[LAK on r2SCAN geometries] MgZnO2 (Pmc21) with Sn on 12.5% of the Mg sites (2.6×10²¹ cm⁻³), ordered alloy, periodic array of neutral dopants, at the undoped r2SCAN lattice, no spin-orbit coupling (remark: not checked against measurements; the host is distorted throughout the cell): CB velocity ratio (doped/undoped, corrected for zone folding, at the EF expected for 1 e⁻ per dopant) = 0.73, unfolded conduction band (CB) weight at the Fermi level for an electron density equal to the dopant density = 65 %, tin admixture in the conduction band at the level reached if each dopant gave one electron = 12 %, host CB weight on the substitution site before doping (at EF for one electron per dopant) = 1.1 %